Calculated properties

gamma-lead tetragermanate | r2SCAN | lattice thermal conductivity along a at 300 K by the Boltzmann equation in r2SCAN 3.24 W/(m K) | lattice thermal conductivity along b at 300 K by the Boltzmann equation in r2SCAN 2.44 W/(m K) | lattice thermal conductivity along c at 300 K by the Boltzmann equation in r2SCAN 4.89 W/(m K) | free path beyond which half of the heat is carried at 300 K by the Boltzmann equation in r2SCAN 8.6 nm | mean lattice thermal conductivity with one isotope of each element at 300 K by the Boltzmann equation in r2SCAN 3.45 W/(m K) | share of the heat-carrying phonons' scattering that is by four-phonon collisions at 300 K by the Boltzmann equation in r2SCAN 6.9 %
ZrSnO4 (Cmmm, #65) | r2SCAN | lattice thermal conductivity along a at 300 K by the Boltzmann equation in r2SCAN 24.23 W/(m K) | lattice thermal conductivity along b at 300 K by the Boltzmann equation in r2SCAN 25.89 W/(m K) | lattice thermal conductivity along c at 300 K by the Boltzmann equation in r2SCAN 39.19 W/(m K) | free path beyond which half of the heat is carried at 300 K by the Boltzmann equation in r2SCAN 63.1 nm | mean lattice thermal conductivity with one isotope of each element at 300 K by the Boltzmann equation in r2SCAN 30.62 W/(m K) | share of the heat-carrying phonons' scattering that is by four-phonon collisions at 300 K by the Boltzmann equation in r2SCAN 3.7 %
Mg5CdS6 (C2/m, #12) | r2SCAN | lattice thermal conductivity along a at 300 K by the Boltzmann equation in r2SCAN 4.46 W/(m K) | lattice thermal conductivity along b at 300 K by the Boltzmann equation in r2SCAN 4.31 W/(m K) | lattice thermal conductivity along c at 300 K by the Boltzmann equation in r2SCAN 4.69 W/(m K) | free path beyond which half of the heat is carried at 300 K by the Boltzmann equation in r2SCAN 22.5 nm | mean lattice thermal conductivity with one isotope of each element at 300 K by the Boltzmann equation in r2SCAN 4.48 W/(m K) | share of the heat-carrying phonons' scattering that is by four-phonon collisions at 300 K by the Boltzmann equation in r2SCAN 12.5 %
RbV3O8 (P21/m, #11) | r2SCAN | lattice thermal conductivity along a at 300 K by the Boltzmann equation in r2SCAN 2.01 W/(m K) | lattice thermal conductivity along b at 300 K by the Boltzmann equation in r2SCAN 1.67 W/(m K) | lattice thermal conductivity along c at 300 K by the Boltzmann equation in r2SCAN 0.77 W/(m K) | free path beyond which half of the heat is carried at 300 K by the Boltzmann equation in r2SCAN 4.3 nm | mean lattice thermal conductivity with one isotope of each element at 300 K by the Boltzmann equation in r2SCAN 1.50 W/(m K) | share of the heat-carrying phonons' scattering that is by four-phonon collisions at 300 K by the Boltzmann equation in r2SCAN 11.0 %
CuSn2As3 (Cc, #9) | r2SCAN+rVV10 (remark: without scattering by electrons; metallic, and in good metals electrons carry most of the heat; the lattice part leaves out scattering by electrons, so may be too high) | lattice thermal conductivity along a at 300 K by the Boltzmann equation in r2SCAN 12.45 W/(m K) | lattice thermal conductivity along b at 300 K by the Boltzmann equation in r2SCAN 11.50 W/(m K) | lattice thermal conductivity along c at 300 K by the Boltzmann equation in r2SCAN 12.00 W/(m K) | mean lattice thermal conductivity with one isotope of each element at 300 K by the Boltzmann equation in r2SCAN 12.18 W/(m K) | lattice thermal conductivity in its best direction at 300 K by the Boltzmann equation in r2SCAN 12.46 W/(m K)
columbite calcium metaniobate | r2SCAN | lattice thermal conductivity along a at 300 K by the Boltzmann equation in r2SCAN 3.14 W/(m K) | lattice thermal conductivity along b at 300 K by the Boltzmann equation in r2SCAN 2.98 W/(m K) | lattice thermal conductivity along c at 300 K by the Boltzmann equation in r2SCAN 5.77 W/(m K) | free path beyond which half of the heat is carried at 300 K by the Boltzmann equation in r2SCAN 18.7 nm | mean lattice thermal conductivity with one isotope of each element at 300 K by the Boltzmann equation in r2SCAN 4.00 W/(m K) | share of the heat-carrying phonons' scattering that is by four-phonon collisions at 300 K by the Boltzmann equation in r2SCAN 7.0 %
wurtz-stannite copper zinc silicon sulfide | r2SCAN | lattice thermal conductivity along a at 300 K by the Boltzmann equation in r2SCAN 7.83 W/(m K) | lattice thermal conductivity along b at 300 K by the Boltzmann equation in r2SCAN 6.57 W/(m K) | lattice thermal conductivity along c at 300 K by the Boltzmann equation in r2SCAN 8.53 W/(m K) | free path beyond which half of the heat is carried at 300 K by the Boltzmann equation in r2SCAN 191.1 nm | mean lattice thermal conductivity with one isotope of each element at 300 K by the Boltzmann equation in r2SCAN 7.70 W/(m K) | share of the heat-carrying phonons' scattering that is by four-phonon collisions at 300 K by the Boltzmann equation in r2SCAN 12.8 %
ZnMnGa4S8 (P-4, #81) | r2SCAN+rVV10 (remark: without scattering by spins) | lattice thermal conductivity along a at 300 K by the Boltzmann equation in r2SCAN 9.95 W/(m K) | lattice thermal conductivity along b at 300 K by the Boltzmann equation in r2SCAN 9.95 W/(m K) | lattice thermal conductivity along c at 300 K by the Boltzmann equation in r2SCAN 13.17 W/(m K) | mean lattice thermal conductivity with one isotope of each element at 300 K by the Boltzmann equation in r2SCAN 11.24 W/(m K) | lattice thermal conductivity in its best direction at 300 K by the Boltzmann equation in r2SCAN 13.17 W/(m K)
SrTb2Se4 (Pnma, #62) | r2SCAN | lattice thermal conductivity along a at 300 K by the Boltzmann equation in r2SCAN 0.87 W/(m K) | lattice thermal conductivity along b at 300 K by the Boltzmann equation in r2SCAN 2.43 W/(m K) | lattice thermal conductivity along c at 300 K by the Boltzmann equation in r2SCAN 1.21 W/(m K) | free path beyond which half of the heat is carried at 300 K by the Boltzmann equation in r2SCAN 17.3 nm | mean lattice thermal conductivity with one isotope of each element at 300 K by the Boltzmann equation in r2SCAN 1.52 W/(m K) | share of the heat-carrying phonons' scattering that is by four-phonon collisions at 300 K by the Boltzmann equation in r2SCAN 12.7 %
EuIr4In2Ge4 (I-42m) | r2SCAN (remark: without scattering by electrons or spins) | lattice thermal conductivity along a at 300 K by the Boltzmann equation in r2SCAN 3.47 W/(m K) | lattice thermal conductivity along b at 300 K by the Boltzmann equation in r2SCAN 3.47 W/(m K) | lattice thermal conductivity along c at 300 K by the Boltzmann equation in r2SCAN 3.60 W/(m K) | mean lattice thermal conductivity with one isotope of each element at 300 K by the Boltzmann equation in r2SCAN 3.53 W/(m K) | lattice thermal conductivity in its best direction at 300 K by the Boltzmann equation in r2SCAN 3.60 W/(m K)
cotunnite-type strontium hydride | r2SCAN | lattice thermal conductivity along a at 300 K by the Boltzmann equation in r2SCAN 8.36 W/(m K) | lattice thermal conductivity along b at 300 K by the Boltzmann equation in r2SCAN 9.52 W/(m K) | lattice thermal conductivity along c at 300 K by the Boltzmann equation in r2SCAN 8.35 W/(m K) | free path beyond which half of the heat is carried at 300 K by the Boltzmann equation in r2SCAN 25.2 nm | mean lattice thermal conductivity with one isotope of each element at 300 K by the Boltzmann equation in r2SCAN 8.87 W/(m K) | share of the heat-carrying phonons' scattering that is by four-phonon collisions at 300 K by the Boltzmann equation in r2SCAN 8.0 %
Gd2Cl3 (C2/m) | r2SCAN (remark: without scattering by spins) | lattice thermal conductivity along a at 300 K by the Boltzmann equation in r2SCAN 1.52 W/(m K) | lattice thermal conductivity along b at 300 K by the Boltzmann equation in r2SCAN 4.84 W/(m K) | lattice thermal conductivity along c at 300 K by the Boltzmann equation in r2SCAN 1.70 W/(m K) | mean lattice thermal conductivity with one isotope of each element at 300 K by the Boltzmann equation in r2SCAN 2.97 W/(m K) | lattice thermal conductivity in its best direction at 300 K by the Boltzmann equation in r2SCAN 4.84 W/(m K)
cubic double perovskite barium zinc tungstate | r2SCAN | lattice thermal conductivity along a at 300 K by the Boltzmann equation in r2SCAN 4.54 W/(m K) | lattice thermal conductivity along b at 300 K by the Boltzmann equation in r2SCAN 4.54 W/(m K) | lattice thermal conductivity along c at 300 K by the Boltzmann equation in r2SCAN 4.54 W/(m K) | free path beyond which half of the heat is carried at 300 K by the Boltzmann equation in r2SCAN 10.5 nm | mean lattice thermal conductivity with one isotope of each element at 300 K by the Boltzmann equation in r2SCAN 4.57 W/(m K) | share of the heat-carrying phonons' scattering that is by four-phonon collisions at 300 K by the Boltzmann equation in r2SCAN 11.0 %
orthorhombic calcium bismuth tantalate | r2SCAN | lattice thermal conductivity along a at 300 K by the Boltzmann equation in r2SCAN 0.88 W/(m K) | lattice thermal conductivity along b at 300 K by the Boltzmann equation in r2SCAN 1.84 W/(m K) | lattice thermal conductivity along c at 300 K by the Boltzmann equation in r2SCAN 1.82 W/(m K) | free path beyond which half of the heat is carried at 300 K by the Boltzmann equation in r2SCAN 1.7 nm | mean lattice thermal conductivity with one isotope of each element at 300 K by the Boltzmann equation in r2SCAN 1.52 W/(m K) | share of the heat-carrying phonons' scattering that is by four-phonon collisions at 300 K by the Boltzmann equation in r2SCAN 17.1 %
Bi3W2SbO12 (P1) | r2SCAN | lattice thermal conductivity along a at 300 K by the Boltzmann equation in r2SCAN 1.53 W/(m K) | lattice thermal conductivity along b at 300 K by the Boltzmann equation in r2SCAN 1.63 W/(m K) | lattice thermal conductivity along c at 300 K by the Boltzmann equation in r2SCAN 1.08 W/(m K) | free path beyond which half of the heat is carried at 300 K by the Boltzmann equation in r2SCAN 1.2 nm | mean lattice thermal conductivity with one isotope of each element at 300 K by the Boltzmann equation in r2SCAN 1.38 W/(m K) | share of the heat-carrying phonons' scattering that is by four-phonon collisions at 300 K by the Boltzmann equation in r2SCAN 20.2 %
Ca2Zr3O8 (C2/m, #12) | r2SCAN | lattice thermal conductivity along a at 300 K by the Boltzmann equation in r2SCAN 4.94 W/(m K) | lattice thermal conductivity along b at 300 K by the Boltzmann equation in r2SCAN 6.75 W/(m K) | lattice thermal conductivity along c at 300 K by the Boltzmann equation in r2SCAN 7.36 W/(m K) | free path beyond which half of the heat is carried at 300 K by the Boltzmann equation in r2SCAN 43.2 nm | mean lattice thermal conductivity with one isotope of each element at 300 K by the Boltzmann equation in r2SCAN 6.32 W/(m K) | share of the heat-carrying phonons' scattering that is by four-phonon collisions at 300 K by the Boltzmann equation in r2SCAN 4.4 %